Calculated properties

| Formula | System | Functional | Remark | Result |
|---|---|---|---|---|
| unsupported (-101) nanosheet comprising 8 cationic layers of m-ZrO2 (P21/c) | NH3 coverage of 1 per 35 Å² on each side | r2SCAN+rVV10 | not checked against measurements; sensitive to the arrangement of H; the k-mesh can miss a band edge | electron affinity E_vac − EC (bulk EC, avg. of both faces) 1.48 eV |
| Pca2_1 HfO2 (100) slab in vacuum (6 cation layers) | top and bottom surfaces each with 1 NH replacing oxygen per 25 Å² cell, polar direction c | HSE06 on r2SCAN+rVV10 geometries | not checked against measurements; sensitive to the arrangement of H; the k-mesh can miss a band edge | electron affinity E_vac − EC (bulk EC, avg. of both faces) 1.52 eV |
| unsupported (100) nanosheet comprising 6 cationic layers of antipolar Pbca-Hf0.5Zr0.5O2 | hkl for a 10.0 × 5.2 × 5.1 Å cell, Hf/Zr planes alternating, 1 × (O → NH) per face per 27 Å² | r2SCAN+rVV10 | not checked against measurements; sensitive to the arrangement of H; the k-mesh can miss a band edge | electron affinity E_vac − EC (bulk EC, avg. of both faces) 2.52 eV |
| (100) slab in vacuum with 6 cation layers cleaved from bulk θ-Al2O3 (space group C2/m) | indexed using lattice parameters 11.8, 2.9 and 5.6 Å, 2×1 simulation cell, 5 H2O per 33 Å² added to each of the two surfaces | r2SCAN+rVV10 | not checked against measurements; some molecules are loosely bound and turn easily; sensitive to the arrangement of H; the k-mesh can miss a band edge | electron affinity from the bulk band edge for the surface with the higher vacuum level -0.79 eV; bulk-referenced electron affinity (lower-vacuum-level side) -0.82 eV |
| a free-standing (001) film of 4 cation layers cut from α-PbO2-type (Pbcn) TiO2 | indexed on a 4.5 × 5.5 × 4.9 Å cell, bare | HSE06 on r2SCAN+rVV10 geometries | not checked against measurements; the k-mesh can miss a band edge | electron affinity E_vac − EC (bulk EC, avg. of both faces) 3.97 eV |
| a free-standing (110) film of 7 cation layers cut from zinc blende (F-43m) ZnO | indexed on a 4.5 × 4.5 × 4.5 Å cell, bare | HSE06 on r2SCAN+rVV10 geometries | not checked against measurements; the k-mesh can miss a band edge | electron affinity E_vac − EC (bulk EC, avg. of both faces) 4.63 eV |